Task: estimate the GGA-PBE result for HfZrO4 (#59).
Answer: first-shell Zr bond distance (max.) 2.077 Å